First-principles data

AlZnCuMg₃Y₃ [P6̄]
functional: DFT (r2SCAN)
remark: metallic, and in good metals electrons carry most of the heat
ratio of bulk modulus to shear modulus: 1.91
longitudinal sound velocity: 5.06 km s⁻¹
shear wave velocity: 2.81 km s⁻¹
mean sound velocity v_m: 3.13 km s⁻¹
T_Debye: 330 K
minimum lattice thermal conductivity: 0.74 W/(m·K)

Hf4C2Sb [Cmcm]
functional: DFT (r2SCAN)
volume per atom: 16.6 Å³ per atom